{"compound": "clean Mo(110) surface", "system": "reaction MoO2Cl2 → MoO2Cl2* (between the inhibitors) at a full inhibitor layer of hexanethiol (bound by HexSH → C6H13S* + ½ H2; 5.9 per nm²), at a gas pressure of 10 Pa, in a 1.54 nm² simulation cell", "method": "transition-state theory on r2SCAN+rVV10", "remark": "not checked against measurements; from a constrained structure, not a true saddle; other bonds change too; the inhibitors move aside, over an unknown barrier; the top may be a constrained point on the way into the layer; with estimated vibrations", "lg(r_net / s⁻¹) per site, competing pathways excluded, T = 250 °C": -12.9, "lg(r_net / s⁻¹) per site, competing pathways excluded, T = 400 °C": -10.1, "lg(r_net / s⁻¹) per site, competing pathways excluded, T = 550 °C": -8.3}
{"compound": "clean Cu(110) surface", "system": "bis(ethylcyclopentadienyl)ruthenium adsorbed on a full inhibitor layer of (dimethylamino)trimethylsilane (bound by SiMe3(NMe2) → SiC5H14N* + ½ H2; 1.9 per nm²), simulation cell cross-section 1.08 nm²", "method": "optB88-vdW//r2SCAN+rVV10", "remark": "not checked against measurements", "energy change on adsorption of the intact molecule (negative if bound) [eV]": -1.00}
{"compound": "clean Ru(0001) surface", "system": "reaction [C4H12O3Si]* + Ru(tmm)(CO)3 → [C4H12O3Si]Ru(tmm)(CO)2* + CO (Ru(tmm)(CO)3 = tricarbonyl(trimethylenemethane)ruthenium) at a full inhibitor layer of butyltrihydroxysilane (bound by Si(nBu)(OH)3 → SiC4H11O3* + ½ H2; 5.1 per nm²), at a gas pressure of 10 Pa, in a 1.57 nm² simulation cell", "method": "transition-state theory on r2SCAN+rVV10", "remark": "not checked against measurements; from a constrained structure, not a true saddle; with estimated vibrations", "base-10 logarithm of the Arrhenius A factor for reaction from the adsorbed precursor state in s⁻¹ at 250 °C": 12.5, "base-10 logarithm of the unimolecular rate constant from the adsorbed state in s⁻¹ at 250 °C": -32.5}
{"compound": "clean W(110) surface", "system": "MoO2Cl2 adsorbed on a full inhibitor layer of aniline (bound by aniline → C6H6N* + ½ H2; 2.7 per nm²), simulation cell cross-section 1.48 nm²", "method": "transition-state theory on rev-vdW-DF2//r2SCAN+rVV10", "remark": "not checked against measurements; with estimated vibrations", "Arrhenius desorption activation energy of the intact molecule at 400 °C [eV]": 2.30, "log10 of the molecular desorption rate constant in s⁻¹ at 250 °C": -4.2, "log10 of the molecular desorption rate constant in s⁻¹ at 400 °C": 0.7, "log10 of the molecular desorption rate constant in s⁻¹ at 550 °C": 3.9}
{"compound": "amorphous SiO2 with 4.1 OH/nm²", "system": "reaction O-H* + Ru(EtCp)2 → O-Ru(EtCp)* + EtCpH (Ru(EtCp)2 = bis(ethylcyclopentadienyl)ruthenium) at a full inhibitor layer of (tert-butyl)(dimethylamino)dimethylsilane (bound by SiMe2(tBu)(NMe2) + H* → SiC6H15* + C2H7N; 2.1 per nm²), simulation cell cross-section 1.45 nm²", "method": "rev-vdW-DF2//r2SCAN+rVV10", "remark": "not checked against measurements; an unconfirmed saddle; one patch of a glass that a learned potential made; the slab has a lower form", "transition-state energy referenced to the reactants at infinite separation [eV]": 1.64, "surface reaction barrier starting from the adsorbed state [eV]": 2.41}
{"compound": "hydroxylated (0001) face of hexagonal wurtzite ZnO with OH in bridging positions at 5.6 groups per nm²", "system": "reaction MoO2Cl2 → MoO2Cl* + Cl* at a full inhibitor layer of aniline (bound by aniline + OH* → C6H6N* + H2O; 4.9 per nm²), at a gas pressure of 10 Pa, in a 1.44 nm² simulation cell", "method": "transition-state theory on r2SCAN+rVV10", "remark": "not checked against measurements; from a constrained structure, not a true saddle; the polar slab has an unscreened field; with estimated vibrations", "base-10 logarithm of the Arrhenius A factor for reaction from the adsorbed precursor state in s⁻¹ at 400 °C": 11.1}
{"compound": "bare TiN(100)", "system": "MoO2Cl2 adsorbed on a full inhibitor layer of p-toluidine (bound by toluidine → C7H8N* + ½ H2; 5.6 per nm²), 1.78 nm² cell", "method": "rev-vdW-DF2//r2SCAN+rVV10", "remark": "not checked against measurements", "energy change on adsorption of the intact molecule (negative if bound) [eV]": -0.43}
{"compound": "clean Cu(111) vs. methylated amorphous SiO2 as a proxy for SiOCH, with Si-CH3 and OH densities of 2.8 and 1.4 nm⁻²", "system": "initial uptake of tris(tert-butoxy)(hydroxy)silane with no inhibitor, precursor partial pressure 10 Pa", "method": "transition-state theory on r2SCAN+rVV10 (no better than guessing on published processes)", "remark": "this method missed its lab check on sticking probabilities; first steps on ideal surfaces, not a film's selectivity; one patch of a glass that a learned potential made; the slab may have a lower form; this approach missed its lab check on selectivity", "log10[uptake rate on Cu(111) / uptake rate on SiOCH] at 150 °C": 9.9, "log10[uptake rate on Cu(111) / uptake rate on SiOCH] at 250 °C": 9.1, "log10[uptake rate on Cu(111) / uptake rate on SiOCH] at 350 °C": 8.2}
{"compound": "pristine NiAl(110)", "system": "reaction Hf(NEtMe)4 → C12H31HfN4* + H* (by C-H scission; Hf(NEtMe)4 = tetrakis(ethylmethylamido)hafnium), at a gas pressure of 10 Pa, in a 0.92 nm² simulation cell", "method": "transition-state theory on rev-vdW-DF2//r2SCAN+rVV10", "remark": "this method missed its lab check on sticking probabilities; crowded by its periodic images; with estimated vibrations", "Arrhenius activation energy Ea with the adsorbed state as initial state, T = 250 °C [eV]": 0.70, "base-10 logarithm of the unimolecular rate constant from the adsorbed state in s⁻¹ at 250 °C": 6.6, "lg(k_rev/s⁻¹), T = 250 °C": 10.5, "decadic logarithm of the reaction probability per incident molecule at 250 °C": 0.0}
{"compound": "β-Si3N4(0001) terminated with 6.0 Cl/nm² and 6.0 NH/nm²", "system": "reaction Cl* + Hf(NMe2)4 → NMe2* + HfCl(NMe2)3 (Hf(NMe2)4 = tetrakis(dimethylamido)hafnium), at a gas pressure of 10 Pa, in a 1.50 nm² simulation cell", "method": "transition-state theory on r2SCAN+rVV10", "remark": "this method missed its lab check on sticking probabilities", "lg(r_net / s⁻¹) per site, competing pathways excluded, T = 150 °C": -24.7, "lg(r_net / s⁻¹) per site, competing pathways excluded, T = 250 °C": -21.2, "lg(r_net / s⁻¹) per site, competing pathways excluded, T = 350 °C": -18.9, "lg(r_net / s⁻¹) per site, competing pathways excluded, T = 450 °C": -17.1}
{"compound": "Si0.5Ge0.5(100)-(2×1), with one H on each dimer atom versus amorphous SiO2 with 4.1 OH per nm²", "system": "initial uptake of SiH3Cl with no inhibitor, precursor at 10 Pa", "method": "transition-state theory on ωB97M-V//r2SCAN+rVV10 (no better than guessing on published processes)", "remark": "r2SCAN+rVV10 missed its lab check on sticking probabilities; first steps on ideal surfaces, not a film's selectivity; one patch of a glass that a learned potential made; the slab has a lower form; this approach missed its lab check on selectivity", "log10 rate ratio of uptake, H-terminated SiGe versus SiO2, at 400 °C": -6.6, "log10 rate ratio of uptake, H-terminated SiGe versus SiO2, at 500 °C": -5.5, "log10 rate ratio of uptake, H-terminated SiGe versus SiO2, at 600 °C": -4.7}
{"compound": "clean Co(0001) surface", "system": "H2 adsorbed on a full inhibitor layer of 3-hexyne (bound by hexyne → C6H9* + ½ H2; 3.4 per nm²), simulation cell cross-section 1.47 nm²", "method": "transition-state theory on r2SCAN+rVV10", "remark": "this method missed its lab check on layers' densities and losses", "log10 of the pre-exponential factor for molecular desorption in s⁻¹ at 250 °C": 11.9, "log10 of the molecular desorption rate constant in s⁻¹ at 150 °C": 12.4, "log10 of the molecular desorption rate constant in s⁻¹ at 250 °C": 12.3, "log10 of the molecular desorption rate constant in s⁻¹ at 350 °C": 12.2, "log10 of the molecular desorption rate constant in s⁻¹ at 450 °C": 12.2}